Simulation summary

anatase TiO<sub>2</sub> supercell of 12 formula units with 2 Ti replaced by In and 1 O vacancy, most favorable arrangement found, P1 symmetry, no external stress, a ≤ b in the ideal anatase frame by DFT-PBEsol (remark: not checked against measurements) → lattice constant a 3.761 Å, lattice constant b 3.868 Å, lattice constant c 9.994 Å, volume per formula unit 36.35 Å³, largest deviation of a cell angle from 90° 0.9 degrees
diamond cubic Si (Fd-3m), Al on Si's site next to interstitial Na, in its lowest form at each charge by DD-r2SCAN → lowest principal value of the elastic dipole (positive if it expands the crystal) (charge 0) 11.2 eV, middle principal value of the elastic dipole (positive if it expands the crystal) (charge 0) 11.2 eV, highest principal value of the elastic dipole (positive if it expands the crystal) (charge 0) 12.4 eV
amorphous Al2O3 with 7.2 F per nm², reaction aniline → NHPh* + H* (by N-H scission), 1.11 nm² cell, gas at 10 Pa by transition-state theory on ωB97M-V//r2SCAN+rVV10 (remark: r2SCAN+rVV10 missed its lab check on sticking probabilities; includes a rearrangement of the surface; one patch of a glass that a learned potential made; the product can fall back, so it assumes a further step that takes 1 s; the slab has a lower form; with estimated vibrations) → log10 of the net rate per site in s⁻¹, ignoring competing reactions (150 °C) -18.4, log10 of the net rate per site in s⁻¹, ignoring competing reactions (250 °C) -14.9, log10 of the net rate per site in s⁻¹, ignoring competing reactions (350 °C) -12.5, log10 of the net rate per site in s⁻¹, ignoring competing reactions (450 °C) -11.2
reaction SiH<sub>2</sub>Cl(a) → SiH<sub>2</sub>(a) + Cl(a) on PtSi(011), Si termination, b < a < c axis convention by harmonic transition-state theory on optB88-vdW//rev-vdW-DF2 (remark: the same calculation in rev-vdW-DF2 missed its lab check on barriers; no saddle, as the path falls straight to the products) → log10 of the forward rate constant in s⁻¹ (200 °C) 8.1, log10 of the forward rate constant in s⁻¹ (300 °C) 8.7, log10 of the forward rate constant in s⁻¹ (400 °C) 9.2, log10 of the backward rate constant in s⁻¹ (300 °C, per site at unit coverages) 6.7
the reaction Ni(tmeda)* → Ni* + tmeda* on Ni/Si-terminated NiSi(111), tmeda: tetramethylethylenediamine by harmonic transition-state theory on rev-vdW-DF2 (remark: this method missed its lab check on barriers) → log10 of the forward rate constant in s⁻¹ (200 °C) 4.9, log10 of the forward rate constant in s⁻¹ (300 °C) 6.5, log10 of the forward rate constant in s⁻¹ (400 °C) 7.7, log10 of the backward rate constant in s⁻¹ (300 °C, per site at unit coverages) 10.2
bare TiN(100), inhibitor layer of 1,3-dimethylimidazol-2-ylidene (bound by IMe → C5H7N2* + ½ H2), 1.78 nm² cell, 0.6 molecules per nm² by r2SCAN+rVV10 → fraction of the surface covered by the molecules' van der Waals spheres 0.17, diameter of the widest opening 10.7 Å, mean height of the molecules' top atoms above the surface 5.4 Å
amorphous In-Ga-Zn oxide (In:Ga:Zn = 1:1:2), Zn atom (neighbours O at 1.88, 1.91 and 1.97 Å; nearest metal Ga at 2.88 Å; 2.0 Å from the defect) at an O vacancy (charge +1; the missing O was bonded to 1 Ga and 3 Zn; nearest metals Ga at 1.6 Å, Zn at 2.0 Å, Zn at 2.1 Å, Zn at 2.3 Å and Zn at 3.3 Å) by LAK on r2SCAN geometries (remark: a learned potential made the glass; this form is never the stable one in HSE06) → net s spin on the atom (in its PAW sphere) 0.003 electrons, net p spin on the atom (in its PAW sphere) 0.017 electrons, net d spin on the atom (in its PAW sphere) 0.019 electrons
amorphous InGaZnO_x (In/Ga/Zn molar ratio 3/2/1), Ga atom (bonded to 5 O; to 6 O without the defect; 2.37 Å from the defect) at an O vacancy (charge 0; the missing O was bonded to 2 In and 2 Ga; nearest metals In at 1.9 Å, Ga at 2.2 Å, In at 2.3 Å, Ga at 2.4 Å and In at 2.9 Å) by DFT (r2SCAN) (remark: such values missed their lab check; a learned potential made the glass) → quadrupole coupling C_Q of ⁷¹Ga -7.4 MHz, field-gradient asymmetry η 0.14
aqueous-phase scission of the aluminum–antimony bond in Al(OH)<sub>2</sub>(H<sub>2</sub>O)-SbH<sub>2</sub> (a molecular model for AlSb) by H<sub>3</sub>PO<sub>4</sub>, plus 3 explicit H2O, etchant conc. 1 M, route beginning with attachment of the incoming group to the metal by PBE0-D3(BJ)/SMD//B3LYP-D4 (remark: this method missed its lab check; includes the metal's uptake of water; the metal may hold too few waters) → Gibbs energy of the reactant complex relative to the separated reactants (25 °C) -29.3 kJ/mol, Gibbs energy of the first transition state relative to the separated reactants (Al-O forms, 25 °C) 10.4 kJ/mol, Gibbs energy of the first intermediate relative to the separated reactants (with the bond whole and a new group other than water on the metal, 25 °C) -42.8 kJ/mol, Gibbs energy of the second transition state relative to the separated reactants (Al-Sb breaks, 25 °C) -10.9 kJ/mol, Gibbs energy of the second intermediate relative to the separated reactants (with the bond broken and a new group other than water on the metal, 25 °C) -27.8 kJ/mol, Gibbs energy of the third transition state relative to the separated reactants (H transfer, 25 °C) -26.1 kJ/mol
Ge(100)-2×1 covered by OH and H (one each per dimer), same-side OH arrangement along the dimer row, reaction O-H* + GaMe3 → O-GaMe2* + CH4 (first ligand exchange), 1.28 nm² simulation cell by RPBE//r2SCAN+rVV10 (remark: r2SCAN+rVV10 missed its lab check on barriers) → activation barrier (from the adsorbed state) 0.85 eV, transition-state energy (relative to the separated reactants) 0.96 eV, reverse barrier (from the adsorbed products) 1.57 eV, overall barrier (largest rise from any state to a later one, desorption included) 0.96 eV
PO_ads → O_ads + P_ads on the (0001) surface of ruthenium by harmonic transition-state theory on RPBE//rev-vdW-DF2 → log10 of the forward rate constant in s⁻¹ (200 °C) 1.7, log10 of the forward rate constant in s⁻¹ (300 °C) 3.6, log10 of the forward rate constant in s⁻¹ (400 °C) 4.9, log10 of the backward rate constant in s⁻¹ (300 °C, per site at unit coverages) 0.3
isolated neutral N–Sr diatomic system, classical trajectories on the repulsive branch of the lowest potential curve found, Sr impinging on stationary N, laboratory impact energy by scalar-relativistic r2SCAN (remark: not checked against measurements) → nuclear stopping cross section (at 726 eV) 444 eV Å², nuclear stopping cross section (at 2177 eV) 792 eV Å², nuclear stopping cross section (at 7255 eV) 1230 eV Å², nuclear stopping cross section (at 21766 eV) 1620 eV Å²
wurtzite AlN with Lu on 16.7% of the cation sites, (0001) film at -3% biaxial strain, one quasi-random Al40Lu8N48 cell by DFT-PBEsol (remark: not checked against measurements) → lattice constant a 3.118 Å, lattice constant c 5.176 Å
atomic O adsorbed on bare tetragonal W2N(001), of the β-Mo2N type, coverage 0.68 per nm² by vdW-DF2 (remark: the surface is metastable, as it has a lower form) → shortest bond from adsorbate O to surface W 1.74 Å
amorphous Si<sub>3</sub>N<sub>4</sub> with NH<sub>2</sub> and NH surface densities of 4.3 and 4.3 nm⁻², respectively, surface Si atom (bonded to 3 N, and to N of the adsorbate; 1.3 Å below the adsorbate-free surface's top heavy atom) beside intact adsorbed Ti(NMe2)4, adsorbed at an areal density of 0.86/nm² by r2SCAN ΔSCF on r2SCAN+rVV10 geometries (remark: its lab check passed, but had no case like this; one small patch, and a learned potential made the glass; the surface is metastable, as it has a lower form; partly dissociated, with a bond stretched by over 18%; a bond of the surface opens) → core-level Si 2p3/2 binding energy (from the vacuum level of the adsorbate-free surface, calibrated to one measured line) 105.96 eV, core-level Si 2p3/2 binding-energy shift (relative to the substrate's own line) 0.73 eV, initial-state part of the Si 2p3/2 shift (relative to the substrate's own line) 0.68 eV, final-state (screening) part of the Si 2p3/2 shift (relative to the substrate's own line) 0.05 eV
amorphous SiCN:H with a hydrogen content of 39 at.% (simulation cell Si<sub>36</sub>N<sub>22</sub>C<sub>28</sub>H<sub>54</sub>), reaction Si-H + HBr → Si-Br + H2 of one molecule with one Si-H bond, mean of representative bonds, n = 3 by rev-vdW-DF2 on r2SCAN+rVV10 geometries (remark: the same calculation in r2SCAN+rVV10 missed its lab check on reaction energies; the glass is a bond-switching model) → reaction energy (from the free gas and the empty glass, with the by-product removed to the gas, negative if favourable) -0.78 eV
gaseous IrO2, name: iridium dioxide by ωB97M-V//ωB97X-D3(BJ) → Ir 6s share of the extra electron's orbital in the relaxed anion 58 %, Ir 5d share of the extra electron's orbital in the relaxed anion 32 %, O 2p share of the extra electron's orbital in the relaxed anion 10 %, root-mean-square radius of the extra electron's orbital in the relaxed anion 1.6 Å
low quartz (silica), silicon-site gallium, under the most favourable growth conditions for the dopant, Δμ_Ga = -3.57 eV and Δμ_Si = -6.86 eV relative to the elemental phases by r2SCAN with HSE06 band edges (remark: not converged with the cell's size; not checked against measurements) → formation energy with Fermi level at valence band top (charge -1) 4.59 eV, formation energy with Fermi level in mid gap 0.69 eV
gas-phase dissociative electron attachment e⁻ + IrCp(PH3) → IrCp⁻ + PH3 by PBE0-D3(BJ)//ωB97X-D3(BJ) (remark: not checked against measurements) → thermochemical threshold energy at 0 K 1.36 eV
Er-substituted wurtzite GaN (8.33% cation-site substitution), zero pressure, one Ga<sub>44</sub>Er<sub>4</sub>N<sub>48</sub> SQS by DFT (LDA) (remark: not checked against measurements) → electromechanical coupling kt² 3.4 %
gaseous BCl3(NHMe2) by PBE0-D3(BJ) → B-Cl distance (centre to ligand) 1.827 Å, B-N distance (centre to ligand) 1.625 Å, intrinsic atomic orbital charge on the central B 0.13 e, Bader charge on the central B 2.05 e
pristine W(110), (cyclopentadienyl)tris(dimethylamido)hafnium adsorbed on a full inhibitor layer of methanethiol (bound by MeSH → CH3S* + ½ H2; 8.1 per nm²), less one molecule per cell,, 1.48 nm² periodic slab model by r2SCAN+rVV10 (remark: not checked against measurements; the reference layer relaxed to a lower form) → molecular adsorption energy (negative if bound) -0.73 eV
freestanding polar orthorhombic (Pmn2_1) HfO<sub>2</sub> (101) slab with 6 cation layers, per 26 Å² surface cell, 1 O replaced with F on the negative polar face and as many F⁻ added to the positive one, axes of the 3.4 × 5.1 × 3.8 Å cell by r2SCAN+rVV10 (remark: not checked against measurements; it may have no barrier to the lower form; only metastable) → mean bond length of F bound to 2 cations (at the polarization's negative face) 2.13 Å, mean Bader charge of F bound to 2 cations (at the polarization's negative face) -0.76 e, mean bond length of O bound to 2 cations (at the polarization's negative face) 1.98 Å, mean Bader charge of O bound to 2 cations (at the polarization's negative face) -1.20 e, mean bond length of O bound to 3 cations (at the polarization's negative face) 2.16 Å, mean Bader charge of O bound to 3 cations (at the polarization's negative face) -1.35 e
the reaction H2O* → OH* + H* on Mo(110) precovered with 10.7 O per nm², 1.12 nm² cell by optB88-vdW//rev-vdW-DF2 (remark: not checked against measurements; the layer rearranges into a lower form than its reference; the layer has a lower arrangement that the search missed) → reaction energy (each species adsorbed separately) -0.94 eV
a Si vacancy near the interface of Si3N4 on Si(001), 3.8 Å into the Si from interface 2, at a site bonded to 4 Si by TASK (remark: one site in one model; includes a wider rearrangement of the stack; not converged with the cell's size; the same calculation in HSE06 missed its lab check) → effective correlation energy U (charge 0) 0.86 eV
Langmuir–Hinshelwood step TaCl* + H* → Ta* + HCl* on Si-terminated TaSi<sub>2</sub>(10-12) by rev-vdW-DF2 (remark: this method missed its lab check) → activation barrier from the separately adsorbed reactants 3.01 eV
Zn<sub>0.67</sub>Mg<sub>0.33</sub>O (wurtzite), Hf content 2.08% of cation sites, compensating cation vacancies 2.08% of cation sites, unstressed single-domain crystal, disorder represented by a single Zn<sub>30</sub>Mg<sub>16</sub>HfO<sub>48</sub> quasirandom cell by DFT (r2SCAN) (remark: not checked against measurements) → piezoelectric constant e33 1.74 C/m², piezoelectric constant e31 -0.56 C/m², piezoelectric constant e15 -0.40 C/m², piezoelectric constant e31,f of a clamped film -1.76 C/m²
amorphous InGaZnO_x (In/Ga/Zn molar ratio 1/2/1), O atom (bonded to 1 In, 2 Ga and 1 Zn at 1.85 to 2.44 Å), melt-quench model no. 1, without defects by HSE06 on r2SCAN geometries (remark: such values missed their lab check; a learned potential made the glass; the sign means little, as η is near 1) → quadrupole coupling C_Q of ¹⁷O -3.41 MHz
wurtzite aluminum nitride, hydrogen interstitial defect next to nitrogen-site carbon, charge -1, spin 1/2, about Cs symmetry, nucleus: H with 1 C at 1.76 Å and 1 Al at 1.80 Å, part of the defect and with the most spin by DD-PBE0 on HSE06 geometries (remark: this charge is never the stable one) → isotropic ¹H hyperfine coupling a 697 MHz, axial ¹H hyperfine coupling b (A∥ = a + 2b) 6.09 MHz, net spin on the atom (in its Voronoi cell) 0.393 electrons
bare a-InGaZnO<sub>4</sub> surface, F atom (bonded to Ga of the surface; F-surface Ga 1.76 Å) of reacted XeF2 (split into Xe (on Zn) and 2 × F (on Ga)), adsorbed at an areal density of 0.86/nm² by PBEsol ΔSCF on r2SCAN+rVV10 geometries (remark: its lab check passed, but had no case like this; one small patch, and a learned potential made the glass; other products may be lower) → core-level F 1s binding energy (from the vacuum level of the adsorbate-free surface, calibrated to one measured line) 690.26 eV
O_i in a-In-Ga-O (In:Ga = 2:1), peroxo species when q = 0, r(O–In) = 2.10, 2.12 Å and, for the partner atom, r(O′–In) = 2.27, 2.33 Å by HSE06 (relaxed in HSE06) (remark: a learned potential made the glass; not checked against measurements, and a related check on crystals missed; one site in one model) → effective correlation energy U -0.97 eV
gallium phosphide (GaP) (F-43m, #216), As substituting for Ga at the (111) coherent twin boundary, rotational twin, charge state 0 by HSE06 on r2SCAN geometries (VASP) (remark: not checked against measurements) → segregation energy (on the site nearest the fault plane, negative if bound) -0.049 eV, segregation energy (on the lowest site near the fault, negative if bound) -0.129 eV